| compound | symmetry | theory | result |
|---|---|---|---|
| GaNi4Y | #65 | r²SCAN | ħω_p 3.89 eV; Fermi velocity vF (rms) 4.06 ×10⁵ m/s; product of resistivity and mean free path 14.6 ×10⁻¹⁶ Ω m²; minimum plasma frequency 3.58 eV; maximum plasma frequency 4.44 eV; ρλ along the most favorable axis 13.0 ×10⁻¹⁶ Ω m² |
| Pa2LiRbS5 | #140 | r²SCAN | net magnetic moment μ 0.2 μ_B/atom |
| TaNbMo | Fmm2 | r²SCAN | imaginary part of the interband dielectric function at 0.5 eV 69; imaginary part of the interband dielectric function at 0.75 eV 40; imaginary part of the interband dielectric function at 1 eV 29; imaginary part of the interband dielectric function at 1.25 eV 24; imaginary part of the interband dielectric function at 1.5 eV 22; imaginary part of the interband dielectric function at 2 eV 23 |
| TaEu2CeO6 | #14 | r²SCAN+U | absolute value of the nuclear quadrupole coupling constant of tantalum 417 MHz; highest pure quadrupole resonance frequency of tantalum 80.0 MHz |